Simulation summary

Q: What does PET-OMat-S (machine-learned potential) give for MnFeC2O6 (R-3)?
A: The incompressibility is 101 GPa.

Q: What does revPBE give for sylvite (potassium chloride)?
A: The incompressibility is 13 GPa.
Measurements on KCl (Fm-3m) find a bulk modulus of 18 GPa (NaCl type).

Q: What does PET-MAD-S 1.6 (machine-learned potential) give for Y3InP4 (Pm-3m)?
A: The incompressibility is 78 GPa.

Q: What does PET-MAD-S 1.6 (machine-learned potential) give for Ti2WMoSi4 (Pm) (remark: doubtful: it relaxed to a cell whose proportions differ from the given one's by over 8%)?
A: The incompressibility is 183 GPa.

Q: What does SevenNet-0 (machine-learned potential) give for MnPtNi2 (P2/m)?
A: The incompressibility is 164 GPa.

Task: estimate the GFN1-xTB (tight binding) result for B2NP (P-3m1).
Answer: incompressibility 91 GPa

Task: estimate the PET-OMat-S (machine-learned potential) result for CoHfF6 (Fm-3m).
Answer: incompressibility 81 GPa

Q: What does PET-OMat-S (machine-learned potential) give for NaCuSe (P4/nmm)?
A: The incompressibility is 41 GPa.

Task: estimate the PET-OMAD-S (machine-learned potential) result for PtAuSn8 (C222).
Answer: incompressibility 63 GPa

Q: What does MACE-MPA-0 (machine-learned potential) give for Sc2Pd3Al3 (P-4m2)?
A: The incompressibility is 114 GPa.

Task: estimate the PET-OMat-S (machine-learned potential) result for Zr5C2N3 (R-3m).
Answer: incompressibility 229 GPa

Q: What does MACE-MPA-0 (machine-learned potential) give for ScSnSe2I (I-4m2)?
A: The incompressibility is 33 GPa.